Computed values

Task: estimate the HISS result for the aluminum tantalum carbide Al2TaC2 (Immm, orthorhombic).
Answer: computed band gap 0.00 eV

Task: estimate the GW (G0W0@PBE) result for tellurium hexafluoride (TeF6) (Im-3m, cubic) (at 6 gigapascals).
Answer: computed band gap 9.75 eV